Sr2HfO4 [#139] (keeping the Sr2TiO4 lattice) was studied in optB88-vdW, where its lowest optical phonon at the zone centre (negative if imaginary) equals 92.66 cm⁻¹. Within rev-vdW-DF2, MoSSe [#187] is found to have a formation energy of -0.86 eV/atom.